Calculated properties

Zr3GeO (space group Cmcm), (110) surface, 6.7 Å film
functional: DFT-r2SCAN
computed band gap: 0.00 eV

Cr$_{2}$CuAgSbS$_{6}$ (space group C2)
functional: DFT-HSE06
computed band gap: 0.62 eV

CsBeF$_{3}$ (space group P2$_{1}$2$_{1}$2$_{1}$), (100) face, t$_{film}$ = 4.8 Å
functional: sX-LDA
computed band gap: 8.81 eV

Al$_{5}$InGa$_{6}$O$_{18}$ (space group P1)
functional: DFT-HSE06
computed band gap: 4.68 eV

AlInN2 (space group P4/mmm)
functional: DFT-r2SCAN
computed band gap: 1.88 eV
experimental value: Al0.5In0.5N (alloy, wurtzite, P63mc): optical gap = 2.56 eV (film, sputtered on sapphire, degenerate n-type 10^20-10^21 cm-3, Burstein-Moss shifted)

Rh2NiAl4 (space group R-3m), (0001) surface, 20.0 Å film
functional: HISS
computed band gap: 0.00 eV

Zr$_{6}$FeGa$_{2}$ (space group P-62m)
functional: DFT-r2SCAN
computed band gap: 0.00 eV

Sc$_{5}$Sb$_{4}$Se (space group Immm), (100) face, t$_{film}$ = 8.1 Å
functional: DFT-HSE06
computed band gap: 0.00 eV

Cu$_{2}$SnTe$_{3}$ (space group Imm2), (010) face, t$_{film}$ = 6.4 Å
functional: DFT-HSE06
computed band gap: 0.51 eV

Nb$_{5}$Te (space group Cmmm), (010) face, t$_{film}$ = 13.7 Å
functional: DFT-HSE06
computed band gap: 0.00 eV

Ti$_{2}$TaZn$_{6}$ (space group P6/mmm)
functional: HSEsol
computed band gap: 0.00 eV

Cs$_{2}$Pt$_{2}$NiSe$_{4}$ (space group Fmmm), (110) face, t$_{film}$ = 5.7 Å
functional: HSE12s
computed band gap: 0.43 eV